Simulation summary

At the rVV10 level, ZrSnSe₄ [P-3m1, No. 164] (same cell size and shape as ZrSnS₄) shows a lowest optical phonon at the zone centre (negative if imaginary) of 36.58 cm⁻¹.

According to DFT (PBEsol), LiFeN [P63mc] (-1.5% uniaxial strain along [0001]) has a lowest optical phonon at the zone centre (negative if imaginary) of 66.09 cm⁻¹.

At the DFT (PBEsol) level, NaTaN₂ [R-3m, No. 166] shows a lowest optical phonon at the zone centre (negative if imaginary) of 62.69 cm⁻¹, a mean electronic relative permittivity of 8.992 and a long-wavelength refractive index (mean over directions) of 2.999.

At the MACE-MPA-0 (machine-learned potential) level, Ta2NbN3 [P-6] shows a lowest optical phonon at the zone centre (negative if imaginary) of 80.83 cm⁻¹.

At the DFT (PBE) level, SnGe2Si3N8 [Pm] (-2.4% biaxial strain in the (010) plane) shows a lowest optical phonon at the zone centre (negative if imaginary) of 90.61 cm⁻¹, a mean electronic relative permittivity of 5.051 and a long-wavelength refractive index (mean over directions) of 2.247.

According to PET-OMat-S (machine-learned potential), cubic Ag₂O [Pn-3m, No. 224] (ε_biax = -0.5% in the (001) plane) has a lowest optical phonon at the zone centre (negative if imaginary) of 29.41 cm⁻¹.

According to PET-OMat-S (machine-learned potential), LaTeCl [P4/nmm] (-1.2% uniaxial strain along [110]) has a lowest optical phonon at the zone centre (negative if imaginary) of 56.86 cm⁻¹.

At the MACE-MPA-0 (machine-learned potential) level, TiNbSe4 [P-4m2] shows a lowest optical phonon at the zone centre (negative if imaginary) of 10.85 cm⁻¹.

According to PET-OMAD-S (machine-learned potential), ordered In₀.₅Ga₀.₅SbN₂ [R3m, No. 160] has a lowest optical phonon at the zone centre (negative if imaginary) of 71.66 cm⁻¹.

According to WC, RuNiGe₂ [P4/mmm, No. 123] has a lowest optical phonon at the zone centre (negative if imaginary) of 118.4 cm⁻¹.

At the RPBE level, ordered AlSb₀.₅As₀.₅ [P-4m2, No. 115] shows a lowest optical phonon at the zone centre (negative if imaginary) of 82.01 cm⁻¹.

According to DFT (PBEsol), Ga₂AlAs₃ [Imm2, No. 44] (ε_biax = +2% in the (001) plane) has a lowest optical phonon at the zone centre (negative if imaginary) of 76.43 cm⁻¹.

At the r2SCAN meta-GGA level, ordered Cd₀.₂₅Hg₀.₂₅Zn₀.₅S [P3m1, No. 156] shows a lowest optical phonon at the zone centre (negative if imaginary) of 27.68 cm⁻¹.

At the MACE-MPA-0 (machine-learned potential) level, YAl₃N₄ [R-3m, No. 166] shows a lowest optical phonon at the zone centre (negative if imaginary) of 113.5 cm⁻¹.

At the r2SCAN+rVV10 level, SnPtS₃Se [P3m1, No. 156] (ε_biax = -2.4% in the (0001) plane) shows a lowest optical phonon at the zone centre (negative if imaginary) of 22.21 cm⁻¹.

At the PET-MAD-S 1.6 (machine-learned potential) level, ordered Ta₀.₅Nb₀.₅C [P-6, No. 174] shows a lowest optical phonon at the zone centre (negative if imaginary) of 131.3 cm⁻¹.

At the r2SCAN meta-GGA level, ordered GaP₀.₅As₀.₅ [Pmn2₁, No. 31] (ε_biax = -2% in the (001) plane) shows a lowest optical phonon at the zone centre (negative if imaginary) of 76.03 cm⁻¹, a mean electronic relative permittivity of 10.20 and a long-wavelength refractive index (mean over directions) of 3.193.

At the r2SCAN meta-GGA level, Cu₂Al₃ [P-3m1, No. 164] (ε_biax = -0.8% in the (0001) plane) shows a lowest optical phonon at the zone centre (negative if imaginary) of 136.8 cm⁻¹.

At the DFT-LDA level, 4H-Ge [P63/mmc] shows a lowest optical phonon at the zone centre (negative if imaginary) of 47.62 cm⁻¹.

At the MACE-MPA-0 (machine-learned potential) level, BaAu₄P₂ [R-3m, No. 166] shows a lowest optical phonon at the zone centre (negative if imaginary) of -38.47 cm⁻¹.

At the rVV10 level, ReAg2Cl6 [R-3] (remark: not the ground state) shows a lowest optical phonon at the zone centre (negative if imaginary) of 17.19 cm⁻¹.

According to PET-OMat-S (machine-learned potential), ordered Cd₀.₂₅Zn₀.₇₅O [P-4m2, No. 115] has a lowest optical phonon at the zone centre (negative if imaginary) of 66.25 cm⁻¹.

At the DFT (PBEsol) level, Ga₃As₂Sb [P3m1, No. 156] shows a lowest optical phonon at the zone centre (negative if imaginary) of 43.69 cm⁻¹.

According to rigid-ion Morse (force field), ordered Zn₂Sn₀.₅Si₀.₅O₄ [I-4, No. 82] has a lowest optical phonon at the zone centre (negative if imaginary) of 95.28 cm⁻¹.

According to optB88-vdW, ordered Hf₀.₅Ti₀.₅O₂ [P-4m2, No. 115] has a lowest optical phonon at the zone centre (negative if imaginary) of -133.4 cm⁻¹.

According to DFT (PBEsol), hexagonal Y₂O₃ [P-3m1, No. 164] (ε_biax = +2% in the (10-10) plane) has a lowest optical phonon at the zone centre (negative if imaginary) of 135.6 cm⁻¹.

At the DFT (PBE) level, YGaAlN₃ [Imm2, No. 44] shows a lowest optical phonon at the zone centre (negative if imaginary) of -220.7 cm⁻¹, a mean electronic relative permittivity of 8.408 and a long-wavelength refractive index (mean over directions) of 2.900.

At the DFT (PBE) level, Y₂InN₃ [Immm, No. 71] shows a lowest optical phonon at the zone centre (negative if imaginary) of 97.48 cm⁻¹.

According to DFT (PBE), ordered Ge₀.₇₅Si₀.₂₅ [P-4m2, No. 115] (uniaxially strained by -1% along [001]) has a lowest optical phonon at the zone centre (negative if imaginary) of 80.15 cm⁻¹.

According to SevenNet-l3i5 (machine-learned potential), ordered PbHf₀.₅Ti₀.₅O₃ [Amm2, No. 38] has a lowest optical phonon at the zone centre (negative if imaginary) of 28.32 cm⁻¹.

At the MACE-MPA-0 (machine-learned potential) level, ThIrZn [P-62m] shows a lowest optical phonon at the zone centre (negative if imaginary) of 66.45 cm⁻¹.

According to MACE-MPA-0 (machine-learned potential), ordered PbS₀.₅Se₀.₅ [P4/mmm, No. 123] (uniaxially strained by -2% along [001]) has a lowest optical phonon at the zone centre (negative if imaginary) of -48.39 cm⁻¹.